crystal & space group & case & method & remark & result \\
\hline
layered hexagonal GaN alloyed with Mg and Si (4.17% and 4.17% of the cation sublattice, respectively), flat layers imposed & - & zero stress, one Ga44Mg2Si2N48 special quasirandom structure (SQS) & r2SCAN+rVV10 & - & effective coordination number (ECN) of Ga 3.6; d_mean(Ga), bond length 1.941 Å; effective coordination number (ECN) of Mg 4.1; d_mean(Mg), bond length 2.057 Å; effective coordination number (ECN) of Si 4.1; d_mean(Si), bond length 1.826 Å \\
α-cristobalite SiO2(101) with a single-silanol density of 4.9 nm⁻² & - & band of the O-H stretch of hydrogen-bonded OH bonded to Si (one mode per cell) at the reacting site after the step O-HfCl3* + H2O → O-HfCl2(OH)* + HCl (earlier: HfCl4 binds at O-H and loses Cl as HCl), 1.6 nm² per periodic cell & r2SCAN+rVV10 & not checked against measurements; the product may have lower forms & integrated IR absorption intensity per cell, polarised along the surface normal 270 km/mol \\
the D022 Al3Nb(112) / 7.3 O atoms per nm² / D022 Al3Nb(112) junction & - & listed from the bottom up, close-packed rows parallel, the two leads aligned & PBEsol + Landauer transport & the same calculation in r2SCAN missed its lab check on sharp joins of pure metals; an idealized interface; sensitive to the cell, as the crystal has few channels; its magnetic state is unsure & spin-up specific resistance 20.1 fΩ m²; specific resistance of the spin-down channel 24.1 fΩ m² \\
reaction Ru(Me-amd)2* + O* → Ru(CH3NC(CH3)NCH2)(Me-amd)* + OH* on Ru(0001) & - & Me-amd: N,N'-dimethylacetamidinate & RPBE//rev-vdW-DF2 & - & activation barrier from reactants adsorbed at infinite separation 1.59 eV \\
aqueous cleavage of the Ge-O bond of Ge(GeH3)3-OH (a cluster model of germanium) by F⁻ & - & extra explicit waters: 3, etchant: 1 M, mechanism: associative & ωB97M-V/SMD//B3LYP-D4 & this method missed its lab check; no saddle was found, so a constrained structure stands in for it & electronic energy of transition state 1 (germanium–fluorine bond formation) referenced to the infinitely separated reactants 1.3 kJ mol⁻¹ \\
Cu native-oxide surrogate, Cu2O(100) with 5.6 bridging OH per square nanometer & - & bis(ethylcyclopentadienyl)ruthenium adsorbed on a full inhibitor layer of ethanol (bound by EtOH + OH* → C2H5O* + H2O; 5.6 per nm²), in-plane cell area 1.43 nm² & transition-state theory on HSE06-D3(BJ)//r2SCAN+rVV10 & not checked against measurements; with estimated vibrations & log10 of the rate constant for non-dissociative desorption in s⁻¹ at 150 °C 12.4 \\
gaseous AlCl3(OH2) & - & name: aquatrichloroaluminium & binary-encounter-Bethe (BEB) theory on Hartree-Fock orbitals with an ωB97M-V threshold & not checked against measurements & total electron impact ionisation cross-section at 12 eV 0.0965 Å²; total electron impact ionisation cross-section at 15 eV 1.64 Å²; total electron impact ionisation cross-section at 20 eV 5.02 Å²; total electron impact ionisation cross-section at 30 eV 9.48 Å²; total electron impact ionisation cross-section at 50 eV 13.1 Å²; total electron impact ionisation cross-section at 70 eV 13.8 Å² \\
F diffusion into the Si-terminated C54-TiSi2(111) surface & - & axes a < b < c, the most weakly bound atom of an adsorbed layer of 4.4 F atoms/nm² (3 per cell), with the others left on the surface, from its most stable site on the surface to that up to 2.15 Å deep & rev-vdW-DF2 + harmonic transition-state theory & not checked against measurements; the clean surface is partly reconstructed; metastable, as a structure with another adatom moved lies lower; a lower route may have been missed; the saddle leads to a state with another adatom moved & log₁₀(k/s⁻¹) at 200 °C -17.2; log₁₀(k/s⁻¹) at 300 °C -12.1; log₁₀(k/s⁻¹) at 400 °C -8.6 \\
B2 PdCu & Pm-3m & averaged over orientations, single crystal with fully diffuse surfaces & r2SCAN + a Boltzmann size-effect model & not checked against measurements; its bulk resistivity comes from a calculation that missed its lab check & film resistivity ρ at t = 5 nm, T = 295 K 13.2 uOhm cm; film resistivity ρ at t = 10 nm, T = 295 K 8.81 uOhm cm; film resistivity ρ at t = 20 nm, T = 295 K 6.37 uOhm cm; film resistivity ρ at t = 50 nm, T = 295 K 4.77 uOhm cm \\
fcc Cu & - & Li on a lattice site & RPBE & the same calculation in PBEsol missed its lab check & elastic dipole P, with Pij = P δij (positive for expansion of the host) 0.5 eV \\
the reaction CH2C* → CH2* + C* on Ni-terminated δ-Ni2Si(100) (axes b < a < c) & - & - & RPBE//rev-vdW-DF2 & - & activation barrier relative to the adsorbed reactant 1.68 eV \\
gas-phase dissociative ionization e⁻ + AsH2Et → AsHEt + H⁺ + 2 e⁻ & - & - & PBE0-D3(BJ)//ωB97X-D3(BJ) & not checked against measurements & thermochemical onset at 0 K 16.65 eV \\